Computed values

At the DFT-r2SCAN level, LaCuO<sub>2</sub> in Pa-3 shows a computed band gap of 3.05 eV.
According to DFT-r2SCAN, NaLi4F5 in C2/m has a volume of 8.9 Å³/atom.
At the r²SCAN+U level, CsHgFeF<sub>6</sub> in F-43m shows a largest atomic moment of 4.08 μB, a magnetisation of 0.00 T and a lead of parallel spins over the best other order of -17.4 meV per magnetic atom.
At the DFT-PBE level, Rh<sub>2</sub>Be<sub>17</sub> in P-6m2 shows a computed band gap of 0.00 eV.
According to DFT-r2SCAN, In<sub>2</sub>SiS<sub>4</sub> in I-4 has a density of 3.54 g/cm³, an energy above competing phases of 82 meV/atom and a cohesive energy of 3.69 eV/atom.
According to r²SCAN+rVV10, RbTlSn<sub>2</sub>Se<sub>6</sub> in P1 has a volume of 31.6 Å³/atom.
According to DFT-PBE, Ir<sub>2</sub>NbAl in P6<sub>3</sub>/mmc has a computed band gap of 0.00 eV.
According to r²SCAN+rVV10, Na<sub>2</sub>Hg<sub>3</sub>S<sub>4</sub> in Ibam has a density of 6.02 g/cm³, an energy above competing phases of 64 meV/atom and a cohesive energy of 2.42 eV/atom.
According to DFT-PBE, Th2PaIr3Pd2 in Cmcm has a density of 14.83 g/cm³, an energy above competing phases of 29 meV/atom, a cohesive energy of 7.03 eV/atom and a states at Fermi level of 0.54 per eV per atom.
According to DFT-HSE06, Bi<sub>2</sub>NbO<sub>5</sub>Cl in P4mm has a computed band gap of 2.94 eV.
At the DFT-r2SCAN level, CsTlAgF<sub>6</sub> in I-4m2 shows a net magnetic moment of 0.00 μB/atom.
At the HSEsol level, K<sub>2</sub>LiScAs<sub>2</sub> in Ibam shows a formation energy of -0.94 eV/atom.
At the DFT-r2SCAN level, MnO in Pa-3 shows a computed band gap of 1.03 eV. Experiment gives MnO (Fm-3m) a band gap of 3.7 eV.
According to r²SCANh, Li<sub>2</sub>MgO<sub>2</sub> in Fdd2 has a formation energy of -2.27 eV/atom.
At the DFT-r2SCAN level, Pb<sub>2</sub>NiF<sub>6</sub> in I4/mmm shows a density of 8.02 g/cm³ and a cohesive energy of 4.19 eV/atom.
At the DFT-HSE06 level, LiCoGaH<sub>5</sub> in P4/nmm shows a computed band gap of 0.12 eV.